Simulation summary

Formula & Space group & System & Method & Unrelaxed formation energy [eV] & Change of net moment [μB] \\
\hline
hexagonal Y₂PtSi₃ (yttrium platinum silicide) & P6/mmm, No. 191 & neutral silicon-site vacancy, Si-rich growth conditions & r²SCAN & 2.58 & 0.0 \\